alpha-Si$_{3}$N$_{4}$ (+3% (0001) biaxial strain, out-of-plane dimension fixed) was studied in DFT (PBE) (remark: doubtful), where its hole mass (harmonic mean over directions) equals 1.345 m_e and its energy relative to the unstrained cell equals 30.28 meV/atom.

SnCsClI$_{2}$ [No. 47] was studied in revTPSS, where its volume equals 42.8 Å³ per atom.

BaSrCaMgSi2O8 [P3m1] was studied in DFT (PBE), where its volume equals 13.2 Å³ per atom.

brucite-type H$_{2}$CdO$_{2}$ was studied in vdW-DF-C09, where its energy of formation equals -1.17 eV per atom. In the lab, it shows a formation enthalpy of -560.7 kJ/mol (hexagonal, 298 K).

Ti$_{4}$CN$_{3}$ [No. 12] was studied in DFT (PBE), where its energy of formation equals -1.56 eV per atom.

Be3CdS3Se [R3m] was studied in DFT (PBEsol) (remark: doubtful), where its static permittivity equals 9.2.

Within DFT (PBEsol), Mo$_{3}$WO$_{8}$ [No. 10] is found to have an energy of formation of -2.01 eV per atom.

CoRuSi$_{2}$ [No. 4] was studied in MACE-MPA-0 (machine-learned potential), where its energy of formation equals -0.62 eV per atom.

2H delafossite AlCuO$_{2}$ (-2.4% equibiaxial strain in (0001)) was studied in DFT (PBE), where its strain normal to the (0001) plane equals 0.742 %.

Zr$_{2}$GaNaO$_{6}$ [No. 123] was studied in MACE-MPA-0 (machine-learned potential), where its energy of formation equals -2.34 eV per atom.

Within DFT (PBEsol), PtIr$_{3}$Cu$_{6}$ [No. 187] (-2.4% equibiaxial strain in (0001)) is found to have a density of states within about 0.2 eV of the Fermi level of 0.884 states/eV per atom and a mean in-plane stress, positive in tension of -13.01 GPa.

Within PET-OMat-S (machine-learned potential), FeCo2Te4 [C2/m] is found to have a shear modulus (Hill average) of 43.95 GPa, a Young's modulus (Hill average) of 101.1 GPa, a Poisson's ratio (Hill average) of 0.150, a longitudinal speed of sound in a polycrystal of 3.606 km/s, a transverse speed of sound in a polycrystal of 2.313 km/s and an elastic Debye temperature of 279.8 K.

W$_{3}$TeO$_{12}$ [No. 38] was studied in PET-OMAD-S (machine-learned potential), where its lowest optical phonon at the zone centre (negative if imaginary) equals -118.4 cm⁻¹.

Within DFT-LDA, K2ClBr [R-3m] (+2.25% biaxial strain in the (0001) plane) is found to have an energy relative to the unstrained cell of 2.189 meV/atom and a mean in-plane stress, positive in tension of 0.537 GPa.

Within WC, cubic SnRbI$_{3}$ is found to have an energy of formation of -1.14 eV per atom.

Within PET-MAD-S 1.6 (machine-learned potential), MgGeN$_{2}$ [No. 160] is found to have an elastic constant C44 of 65.64 GPa, a Poisson's ratio (Hill average) of 0.250, a longitudinal speed of sound in a polycrystal of 7.527 km/s, a transverse speed of sound in a polycrystal of 4.347 km/s and an elastic Debye temperature of 628.7 K.